First-principles data

reactant complex of the gas-phase abstraction Sc(acac)3 + OH → Sc(CH3C(O)CHC(CH2)O)(acac)2 + H2O, doublet; acac: acetylacetonate | ωB97X-D3(BJ) | C-H distance (bond that the reaction breaks) 1.10 Å | C-H Mayer bond order (bond that the reaction breaks) 0.94 | O-H distance (bond that the reaction forms) 2.82 Å | O-H Mayer bond order (bond that the reaction forms) 0.00
reactant complex of the gas-phase abstraction Ir(acac)3 + OH → Ir(CH3C(O)CHC(CH2)O)(acac)2 + H2O, doublet; acac: acetylacetonate | ωB97X-D3(BJ) | C-H distance (bond that the reaction breaks) 1.10 Å | C-H Mayer bond order (bond that the reaction breaks) 0.95 | O-H distance (bond that the reaction forms) 2.97 Å | O-H Mayer bond order (bond that the reaction forms) 0.00